DFT results

B4PAs2Sb (R3m)
functional: HSE06
remark: doubtful: it includes the strain energy of another functional's geometry
formation energy: -0.02 eV per atom

La2RhPtP2 (P-6m2)
functional: GAM
remark: doubtful: it includes the strain energy of another functional's geometry
formation energy: -0.96 eV per atom